[DFT (LDA)] ordered Mg0.5Cd0.25Hg0.25Te (Amm2), substitutional bismuth on the tellurium site (BiTe) (next to 1 Cd, 1 Hg and 2 Mg), 1 in every 16 substituted (remark: doubtful): net spin magnetization integrated over the cell = 0.000 Bohr magnetons, maximum local spin moment = 0.000 Bohr magnetons
[DFT-PBEsol] K2H2VOF5 (C2/c), substitutional titanium on the vanadium site (Ti(V)), 1 in every 4 substituted (remark: doubtful: the moment doesn't fit the electron count, so bands are partly filled on this k-mesh): net spin magnetization integrated over the cell = 5.798 Bohr magnetons, maximum local spin moment = 1.683 Bohr magnetons
[DFT-PBEsol] Cd2HgS2Te (I-4m2), substitutional phosphorus on the tellurium site (PTe), 1 in every 5 substituted (remark: doubtful): net spin magnetization integrated over the cell = 0.498 Bohr magnetons, maximum local spin moment = 0.108 Bohr magnetons
[DFT-PBEsol] rubidium barium rhodium fluoride RbBaRhF6 (F-43m), substitutional calcium on the rubidium site (CaRb), 1 in every 4 substituted (remark: doubtful: the moment doesn't fit the electron count, so bands are partly filled on this k-mesh): net spin magnetization integrated over the cell = 0.816 Bohr magnetons, maximum local spin moment = 0.142 Bohr magnetons
[DFT-PBEsol] LaNiO6At (P312), neutral La interstitial, 27-atom cell: net spin magnetization integrated over the cell = 3 Bohr magnetons, maximum local spin moment = 0.703 Bohr magnetons
[DFT-PBEsol] Na2MnGeO4 (Pc), neutral vacant germanium site (VGe), 32 atoms/cell: net spin magnetization integrated over the cell = 16 Bohr magnetons, maximum local spin moment = 2.993 Bohr magnetons
[r2SCAN+D3(BJ)] orthorhombic CuGeO3, substitutional antimony on the germanium site (SbGe), 12.5% Sb-doped (remark: not the ground state): net spin magnetization integrated over the cell = 7 Bohr magnetons, maximum local spin moment = 0.705 Bohr magnetons
[DFT-PBEsol] Mn2Pt9Pd (P4/mmm), neutral Pt vacancy (site 1 of 4), 48-atom cell (remark: doubtful): net spin magnetization integrated over the cell = 34.49 Bohr magnetons
[DFT (LDA)] Ag2BC11F10 (Cm), far pair: net spin magnetization integrated over the cell = 0.000 Bohr magnetons, maximum local spin moment = 0.000 Bohr magnetons
[r2SCAN0] ordered Mg0.25Zn0.75Se0.25Te0.75 (R3m), neutral zinc-on-tellurium antisite (ZnTe) (site 3 of 3), 32 atoms/cell (remark: doubtful): net spin magnetization integrated over the cell = 0.250 Bohr magnetons, maximum local spin moment = 0.036 Bohr magnetons
[DFT-HSE06] VMo2S4 (P-1), Ti substituting for V, 1 in 4: net spin magnetization integrated over the cell = 1 Bohr magnetons, maximum local spin moment = 2.459 Bohr magnetons
[DFT-PBEsol] delafossite AgInO2 (R-3m), substitutional chromium on the indium site (CrIn), 1 in every 7 substituted: net spin magnetization integrated over the cell = 2.972 Bohr magnetons, maximum local spin moment = 2.479 Bohr magnetons